Simulation summary

## baddeleyite-type hafnium oxide, Ti–Sr complex (Ti_Hf–Sr_Hf), charge -1, spin 1/2, about C1 symmetry, nucleus: Hf with 7 O at 2.04 to 2.21 Å, 2.16 Å from the atom with the most spin
r2SCAN on HSE06 geometries results
remark: this charge is never the stable one; the isotropic part lacks core polarization
¹⁷⁷Hf Fermi contact hyperfine interaction: -11.2 MHz
axial part (A∥ − A_iso)/2 of the ¹⁷⁷Hf hyperfine tensor: -0.57 MHz

## zircon-type hafnium silicate, Al–Al complex (Al_Si–Al_Si), charge -1, spin 1/2, about Cs symmetry, nucleus: Hf with 8 O at 2.07 to 2.32 Å, 2.19 Å from the atom with the most spin
DFT-HSE06 results
remark: this charge is never the stable one; the isotropic part lacks core polarization
¹⁷⁷Hf Fermi contact hyperfine interaction: -15.4 MHz
axial part (A∥ − A_iso)/2 of the ¹⁷⁷Hf hyperfine tensor: -0.75 MHz

## HfZrO4 in Pc, W on Hf's site next to a vacancy of Hf, polar orthorhombic phase, Hf and Zr in alternate (001) planes, charge -3, spin 1/2, about C1 symmetry, nucleus: Hf with 7 O at 2.07 to 2.21 Å, 3.75 Å from the atom with the most spin
DD-PBE0 on HSE06 geometries results
remark: hardly checked against measurements for such a metal; the isotropic part lacks core polarization
¹⁷⁷Hf Fermi contact hyperfine interaction: 2.74 MHz
axial part (A∥ − A_iso)/2 of the ¹⁷⁷Hf hyperfine tensor: 0.29 MHz